Compound, Space group, Case, Method, Result
Mg3PtSi3Ge2, P-62m, -, HISS, V/N 17 Å3/atom
ScYGe₂, Amm2, -, LDA, V/N 20 Å3/atom
B4N3P, Cm, -1.5% biaxial strain in the (001) plane, r2SCAN, a-axis lattice constant 8.954 Å; lattice constant b 2.688 Å; lattice parameter c 4.802 Å; density 3.391 g/cm3; mean nearest-neighbour (NN) spacing 1.608 Å; d_min(N–first shell) 1.552 Å
Ga₃PdSc₃Ge₂, P6̄2m, -, HSE06, formation energy -0.8 eV per atom
ordered Cd₀.₅Zn₁.₅GeO₄, R3̄m, -, r2SCAN, reciprocal of the direction-averaged inverse hole effective mass 1.300 mₑ
Ga₂NAs, P4̄m2, -, PBEsol, density 5.829 g/cm3; mean nearest-neighbour (NN) spacing 2.163 Å; a-axis lattice constant 3.627 Å; lattice parameter c 9.889 Å; mean distance between the arsenic site and the 4 closest atoms 2.370 Å
ordered Ga₀.₅Al₀.₅P₀.₇₅Sb₀.₂₅, R3m, -, PBEsol, min. optical phonon freq. at Γ (imag. as negative) 45.36 1/cm
RhMo₂, I4/mmm, -, PBEsol, room-temperature resistivity 9 uOhm cm
SnSi₂, I4₁/amd, -, PET-MAD-S 1.6 (machine-learned potential), isotropic average of the lattice thermal conductivity tensor at room temperature 43.84 W/m-K; κ_lat ⊥ c at room temperature 49.95 W/m-K; lattice thermal conductivity in the c direction at room temperature 31.64 W/m-K; average lattice thermal conductivity of the isotopically pure crystal at room temperature 50.18 W/m-K
ZnCuLa₄, P4/mmm, -, PBEsol, formation energy -0.1 eV per atom
ScAg5, P4/mmm, -, PET-OMat-S (machine-learned potential), V/N 19 Å3/atom
wurtzite BeS, P6₃mc, at a pressure of 1.5 GPa, r2SCAN, V/N 14 Å3/atom